First-principles data

Crystal & Space group & Case & Functional & Remark & Result \\
\hline
trigonal AlAs$_2$In$_2$P & P3m1 & - & revPBE & doubtful: it includes the strain energy of another functional's geometry & energy of formation -0.31 eV/atom \\
trigonal Al$_5$InSb$_6$(10-10) surface & P31m & 19.6 Å film & LDA & - & surface energy 0.63 J/m2 \\
orthorhombic NbSi$_2$Ti(100) surface & Immm & 7.2 Å film & PBE & - & surface energy 1.89 J/m2 \\
monoclinic PdSSe & P2$_1$/c & - & PBEsol & - & energy of formation -0.29 eV/atom \\